At the transition-state theory on rev-vdW-DF2//r2SCAN+rVV10 (no better than guessing on published processes) level, the initial uptake of tricarbonyl(trimethylenemethane)ruthenium after the inhibitor acetylacetone (enol) (100 Pa; a full layer wherever it stays) on bare Pt(111) surface relative to amorphous SiO2 with 4.1 OH nm⁻² (precursor partial pressure 10 Pa) (remark: this method missed its lab check on sticking probabilities; first steps on ideal surfaces, not a film's selectivity; one patch of a glass that a learned potential made; the reference surface relaxed to a lower form; the slab has a lower form; this approach missed its lab check on selectivity; uptake on Pt(111) may be too high) shows a log10 of the ratio of the uptake rate on Pt(111) to that on SiO2 at 150 °C of -12.8.